First-principles data

ZrTaSi (space group No. 129) by DFT (r2SCAN) → atomic volume 18.2 A^3/atom
Sc₄CSe₃ (space group No. 65) by DFT (LDA) → atomic volume 17.5 A^3/atom
InSb₅Te₉ (space group No. 8) by HSE06+D3 → atomic volume 32.0 A^3/atom
Co₂Pt₂Ni₃ (space group No. 8) by DFT (PBEsol) → atomic volume 12.1 A^3/atom